First-principles data

Task: estimate the r²SCAN with HSE06's shift result for amorphous Si51Ta31Hf18 oxide (remark: a learned potential made the glass).
Answer: calculated optical gap E_opt from Tauc extrapolation 5.167 eV and RI at 633 nm 1.744

Task: estimate the r²SCAN+rVV10 result for non-crystalline Ta₀.₅₄Ti₀.₃₆Hf₀.₁O₂.₂₇ (remark: a learned potential made the glass).
Answer: harmonic phonon specific heat at 500 K 0.423 J/g·K and harmonic phonon specific heat at 600 K 0.439 J/g·K